[r²SCAN+rVV10] Sr6IrZn (C2/m): states at the Fermi level = 0.70 per eV per atom
[DFT-r2SCAN] HfZrZn2Ga (Amm2): unscreened plasma energy of free electrons = 3.42 eV, least unscreened plasma energy over polarisations = 3.12 eV, lowest plasmon = 16.04 eV, sunlight absorbed by an opaque piece = 45 %, daylight through a 10 nm film = 25 %, width of hyperbolic range = 0.00 eV
[DFT-r2SCAN] YMgZn4 (F-43m): nearest neighbours (Zn–Zn) = 2.63 Å, nearest neighbours (Mg–Zn) = 3.11 Å, nearest neighbours (Y–Zn) = 3.11 Å
[r²SCAN+rVV10] PrOI (P4/nmm): electron mass (in the ab plane) = 1.3 m_e, electron mass (along c) = 1.1 m_e
[r²SCAN+U] Ce4UO10 (I4/m): electrons per atom (filled shells, U 5f) = 2.4, band centre from the Fermi level (filled shells, U 5f) = -2.88 eV, electrons per atom (filled shells, O 2p) = 4.7, band centre from the Fermi level (filled shells, O 2p) = -3.95 eV
[DFT-r2SCAN] PrPd2As2 (I4/mmm): field gradient Vzz (As) = 15.1 ×10²¹ V/m², field gradient's asymmetry (As) = 0.00, quadrupole coupling size (As) = 114 MHz, highest NQR line (As) = 56.8 MHz
[r²SCAN+rVV10] CsNaPH (P3m1): energy above hull = 0.0 meV/atom, cohesive energy = 2.40 eV/atom, density = 2.91 g/cm³
[DFT-r2SCAN] Pd8SnTe2 (C2/m): field gradient Vzz (Sn) = -6.02 ×10²¹ V/m², field gradient's asymmetry (Sn) = 0.45, field gradient Vzz (Te) = -6.57 ×10²¹ V/m², field gradient's asymmetry (Te) = 0.54
[r²SCAN+rVV10] PF5 (I4/m): mean Bader basin volume (P) = 2.3 Å³, mean Bader basin volume (F) = 13.0 Å³
[r²SCAN+U] NaCaNpBr6 (P-31c): magnetisation = 0.15 T
[DFT-r2SCAN] NdRuSi (P4/nmm): states at the Fermi level per eV per atom of its element (Nd 5d) = 1.04, states at the Fermi level per eV per atom of its element (Ru 4d) = 0.53, states at the Fermi level per eV per atom of its element (Si 3p) = 0.29
[DFT-r2SCAN] ZrTaMn2 (P4/mmm): log moment slope with log volume = 6.04, hydrostatic bulk modulus = 188 GPa
[DFT-r2SCAN] Li6FeH8 (Fm-3m): electron density of states mass = 1.6 m_e, effective density of conduction states at 300 K = 5.2e+19 per cm³, distance to the next conduction band = 2.23 eV, hole mass = 5.1 m_e, hole density of states mass = 9.9 m_e, effective density of valence states at 300 K = 7.8e+20 per cm³
[r²SCAN+rVV10] Na2USnTe4 (P2/m): field gradient Vzz (Sn) = 2.25 ×10²¹ V/m², field gradient's asymmetry (Sn) = 0.33
[r²SCAN+rVV10] PtTe2S6 (C2/m): bulk over shear modulus = 2.61, longitudinal sound speed = 2.87 km/s, transverse sound speed = 1.44 km/s, mean sound speed = 1.62 km/s, Debye temperature = 167 K, minimum lattice thermal conductivity = 0.39 W/(m K)
[r²SCAN+rVV10 shifted to the HSE06 gap] K2Ag2ZrSe4 (C222): refractive index at long wavelengths = 2.34, electronic permittivity = 5.46, refractive index at 589 nm = 2.52, birefringence at long wavelengths = 0.008, birefringence at 589 nm = 0.037, onset of direct absorption at 1 per μm = 2.82 eV